In the lab, CuI (F-43m) shows an ionisation energy of 5.2 eV.
Q: What does r2SCAN+D3(BJ) give for a sheet of CuI [P-3m1, no. 164] (3 ML)?
A: The ionization potential is 4.90 eV.

Q: What does r2SCAN+rVV10 give for the (100) surface plane of TaNiP [Pnma, no. 62] (film thickness 6.0 Å)?
A: The workfunction is 5.03 eV.

Q: What does DFT-PBEsol give for the (10-10) surface plane of Zr2Si [P-62m, no. 189] (film thickness 12.7 Å)?
A: The surface energy σ is 2.13 J m⁻².

Task: estimate the hybrid DFT (HSE06) result for the (110) surface of Ti2NbCN2 [I4mm] (4.3 Å film).
Answer: computed energy band gap 0.00 eV

Task: estimate the DFT (r2SCAN) result for hafnium substituting for lanthanum (next to 6 La, 2 Mg and 6 Zn) in ordered Mg0.25Zn0.75La [Pmmm, no. 47] (on 1 of 16 sublattice sites).
Answer: electronic DOS in a window of about ±0.4 eV centered on the Fermi energy 0.896 states/eV per atom

Q: What does DFT (r2SCAN) give for Y2Ag2Ga3 [C2/m, no. 12]?
A: The cell volume per atom is 20.1 Å³ per atom.

Task: estimate the DFT (r2SCAN) result for Cs4IrS3O [P1, no. 1] (remark: not the ground state).
Answer: Poisson's ratio (Voigt–Reuss–Hill average) 0.318, longitudinal acoustic velocity (polycrystalline average) 2.398 km/s, polycrystalline transverse sound velocity 1.238 km/s and Debye characteristic temperature from elastic data 129.1 K

Q: What does DFT (r2SCAN) give for InAlPAs [I212121]?
A: The a is 5.789 Å, the unit-cell parameter b is 5.794 Å and the cell length c is 11.52 Å.